Q: What does DFT-r2SCAN give for Y2MgRh4As3 [P-4m2]?
A: The Y 4d PDOS at EF (states/eV/Y atom) is 0.50, the Rh 4d PDOS at EF (states/eV/Rh atom) is 0.35, the As 4s PDOS at EF (states/eV/As atom) is 0.021 and the As 4p PDOS at EF (states/eV/As atom) is 0.26.

Q: What does DFT-r2SCAN give for Cu3Au4Zn2 [C2/m]?
A: The elastic constant C46 is -0.5 GPa.